DFT results

Calculations on Sr2Ta2O7 (strontium tantalum oxide) (space group No. 12) with DFT (r2SCAN) yield a static dielectric constant κ of 9.7.
With r²SCAN+rVV10, we obtain for Ba2ZnSnS5 (barium zinc tin sulfide) (space group No. 36) a root-mean-square displacement of Ba along one axis at 298 K of 0.111 Å, a root-mean-square displacement of Zn along one axis at 298 K of 0.117 Å, a root-mean-square displacement of Sn along one axis at 298 K of 0.100 Å and a root-mean-square displacement of S along one axis at 298 K of 0.106 Å.
Calculations on the Ca-In compound CaIn (space group No. 221) with DFT (r2SCAN) yield a pressure derivative of the highest mode frequency of 7.0 cm-1/GPa, a Grüneisen parameter of the highest-frequency mode of 1.70, a lowest mode Grüneisen parameter γ_i, excluding modes below 50 cm-1 of 1.7 and a B_0 of 38 GPa.
Calculations on n-type conduction in Mg2HfO4 (magnesium hafnium oxide) (space group No. 227) with r²SCAN with spin–orbit coupling yield a peak thermoelectric power factor per relaxation time at room temperature of 2.6 ×10¹⁰ W/(m K² s), a peak thermoelectric power factor per relaxation time at 600 K of 7.2 ×10¹⁰ W/(m K² s) and a peak thermoelectric power factor per relaxation time at 900 K of 13 ×10¹⁰ W/(m K² s).
With r²SCAN with spin–orbit coupling, we obtain for n-type conduction in Y4Si2O7S3 (space group No. 141) a peak thermoelectric power factor per relaxation time at room temperature of 5.6 ×10¹⁰ W/(m K² s), a peak thermoelectric power factor per relaxation time at 600 K of 9.3 ×10¹⁰ W/(m K² s) and a peak thermoelectric power factor per relaxation time at 900 K of 10 ×10¹⁰ W/(m K² s).
Calculations on Na6CoSe4 (sodium cobalt selenide) (space group No. 186) (temp. 300 K) with DFT (r2SCAN) yield a third- to second-order force ratio F_3/F_2 in percent at classical thermal displacements of 28, a percentage of the inverse lifetime of heat-carrying phonons due to four-phonon collisions of 13 and a Wigner coherence term as a percentage of total κ_L of 22.
With DFT (r2SCAN), we obtain for Bi2WO6 (bismuth tungsten oxide) (space group No. 12) (remark: has imaginary modes) a high-frequency dielectric constant of 6.13, a RI of 2.48, a n_max − n_min of 0.181, a sub-gap reflectivity R of 0.180, an electronic part of the polarisability (α_el) of 18.7 Å³ per formula unit and a max. polar LO freq. of 918 cm-1.
Calculations on CaGaF5 (calcium gallium fluoride) (space group No. 15) with DFT (r2SCAN) yield a frequency of the highest phonon mode of 681 cm-1, a frequency of the uppermost LO branch as q → 0 of 681 cm-1, a phonon band center of 280 cm-1, a Debye temp. (from avg. phonon frequency) of 538 K, a largest gap in the vibrational density of states (VDOS) of 12 cm-1 and a ZPE of 52.2 meV/atom.
With DFT (r2SCAN), we obtain for HfSiSe (space group No. 129) an E_f of -1.10 eV per atom.
Calculations on Bi2NiMnO6 (bismuth nickel manganese oxide) (space group No. 15) with r²SCAN+U yield an absolute value of the spin moment μ_S at the Ni site (SOC included) of 1.67 Bohr magnetons, an absolute value of the spin moment μ_S at the Mn site (SOC included) of 2.72 Bohr magnetons and a total m_s (with SOC) of 4.99 μB per formula unit.
With DFT (r2SCAN), we obtain for Cu2Cr3TiS8 (copper chromium titanium sulfide) (space group No. 166) (temp. 300 K) a frequency at 50% cumulative lattice thermal conductivity of 43 cm-1 and a frequency at 90% cumulative lattice thermal conductivity of 112 cm-1.
Calculations on NaYCO3F2 (space group No. 62) with DFT (r2SCAN) yield a root-mean-square displacement of Na along one axis at 0 K of 0.069 Å, a root-mean-square displacement of Y along one axis at 0 K of 0.036 Å, a root-mean-square displacement of C along one axis at 0 K of 0.054 Å, a root-mean-square displacement of O along one axis at 0 K of 0.069 Å and a root-mean-square displacement of F along one axis at 0 K of 0.063 Å.